Crystal & Space group & Case & Theory & Remark & Result \\
\hline
reaction Mo((CH3)3CN)2(N(CH3)2)2* + O* → Mo((CH3)3CN)2(CH3NCH2)(N(CH3)2)* + OH* on Mo(110) & - & - & optB88-vdW//rev-vdW-DF2 & this method puts whole depositions too far uphill & energy change of the surface reaction, each species adsorbed on its own 0.25 eV \\
reaction Ni(iPr-dad)2* → Ni(iPr-dad)* + iPr-dad* on Ni/Si-terminated NiSi(111) & - & iPr-dad: 1,4-diisopropyl-1,4-diazabutadiene & rev-vdW-DF2 & this method missed its lab check; the path may rise further; only an estimate, as no saddle converged & activation energy from the adsorbed reactant 0.34 eV; apparent activation energy relative to the gas-phase reactant -1.52 eV \\
(101̄0) 180° domain wall decorated with a nitrogen vacancy in wurtzite AlN & - & IDB* zigzag wall, q = +1, 93 Å² of wall per defect, wall kept planar as it moves & LDA on r2SCAN+rVV10 geometries & not checked against measurements & pristine-wall migration barrier for the same area of wall 2.976 eV \\
gas-phase reaction Sn(OtBu)4 + NH3 → Sn(NH2)(OtBu)3 + tBuOH & - & - & transition-state theory on ωB97M-V//PBE0-D3(BJ) & not checked against measurements; the saddle lies below the separated products; the barrier from the reactants' complex may be much higher & log10 of the pseudo-first-order rate constant in s⁻¹ at 100 Pa of co-reactant and 200 °C -1.9; log10 of the pseudo-first-order rate constant in s⁻¹ at 100 Pa of co-reactant and 300 °C -1.2; log10 of the pseudo-first-order rate constant in s⁻¹ at 100 Pa of co-reactant and 400 °C -0.6 \\
alpha-aluminum(III) oxide & - & Si_{O}, under the most favourable growth conditions for the dopant, Δμ_Si = 0 eV and Δμ_O = -5.51 eV relative to the elemental phases & r2SCAN with HSE06 band edges & not checked against measurements & ΔE_f(q = +2) with the Fermi energy at the VBM -0.66 eV; ΔE_f(q = +1) with the Fermi energy at the VBM 4.16 eV; ΔE_f(q = 0) with the Fermi energy at the VBM 9.21 eV; ΔE_f(q = -1) with the Fermi energy at the VBM 14.83 eV; ΔE_f(q = -2) with the Fermi energy at the VBM 21.60 eV \\
bare copper(111) versus amorphous SiO₂, OH coverage 4.1 nm⁻² & - & initial uptake of (cyclopentadienyl)tris(dimethylamido)hafnium after the inhibitor trimethoxy(propyl)silane (100 Pa; a layer with a one-molecule gap in each cell wherever it stays), under 10 Pa of precursor & transition-state theory on r2SCAN+rVV10 (no better than guessing on published processes) & this method missed its lab check on sticking probabilities; first steps on ideal surfaces, not a film's selectivity; one patch of a glass that a learned potential made; the slab has a lower form; this approach missed its lab check on selectivity; uptake on Cu(111) may be too high & log10[uptake rate on Cu(111) / uptake rate on SiO₂] at 150 °C 0.0; log10[uptake rate on Cu(111) / uptake rate on SiO₂] at 250 °C -0.1; log10[uptake rate on Cu(111) / uptake rate on SiO₂] at 350 °C -0.8 \\
reaction O₂* → 2 O* on Si-terminated Mo₅Si₃(110) & - & - & optB88-vdW//rev-vdW-DF2 & the same calculation in rev-vdW-DF2 missed its lab check; it probably has a faster way to split & activation energy from the adsorbed reactant 0.03 eV; apparent activation energy relative to the gas-phase reactant -2.84 eV \\
cobalt disilicide (CoSi₂) & Fm3̄m & freestanding (111) thin film (t = 1.12 nm), 11 atomic planes thick, silicon outermost on each side, initially 1.53 Å from the silicon plane beneath & RPBE on rescaled r2SCAN geometries & - & DOS at E_F 0.449 states/(eV atom) \\